Simulation summary

| compound | theory | remark | insulator density [g cm⁻³] | gate dielectric optical permittivity ε_opt |
|---|---|---|---|---|
| amorphous Mg0.9Hf0.1O0.67N0.29/GaN | r²SCAN | a learned potential made the glass | 3.838 | 3.735 |
| amorphous Sr0.7Ti0.3O1.3 on Si | r²SCAN | a learned potential made the glass; this method failed its lab check | 3.965 | 3.248 |
| amorphous Ta0.7Hf0.3O2.35/4H-SiC | r²SCAN | a learned potential made the glass | 7.261 | 3.925 |
| amorphous Hf0.8Y0.2O1.38N0.35/GaN | r²SCAN | a learned potential made the glass | 8.505 | 4.667 |
| amorphous Sc0.6Zr0.4O1.7/1L-MoS2 | r²SCAN | a learned potential made the glass; this method failed its lab check | 4.376 | 4.329 |
| amorphous Zr0.4Hf0.6O2/GaN | r²SCAN | a learned potential made the glass | 7.466 | 4.256 |
| amorphous Zr0.8Ta0.2O2.1/4H-SiC | r²SCAN | a learned potential made the glass | 5.717 | 4.377 |
| amorphous NdScO3/Si | r²SCAN | a learned potential made the glass; this method failed its lab check | 5.392 | 4.164 |
| amorphous Zn0.9Zr0.1O1.1/GaN | r²SCAN | a learned potential made the glass | 5.505 | 4.251 |
| amorphous Mg0.7Zr0.3O1.3 on 4H-SiC | r²SCAN | a learned potential made the glass | 3.918 | 3.462 |
| amorphous Hf0.9In0.1O1.95 on GaN | r²SCAN | a learned potential made the glass | 8.815 | 4.135 |
| amorphous Nd0.7P0.3O1.8/GaN | r²SCAN | a learned potential made the glass | 5.494 | 3.386 |
| amorphous La0.7Sr0.3O1.35/GaN | r²SCAN | a learned potential made the glass | 5.255 | 3.734 |
| amorphous La0.9Hf0.1O1.55/Si | r²SCAN | a learned potential made the glass; this method failed its lab check | 6.406 | 4.188 |
| amorphous Nd0.5Zn0.5O0.91N0.23/1L-WSe2 | r²SCAN | a learned potential made the glass; this method failed its lab check | 6.185 | 4.649 |
| amorphous La0.6Ta0.4O1.9/GaAs | r²SCAN | a learned potential made the glass; this method failed its lab check | 6.863 | 4.043 |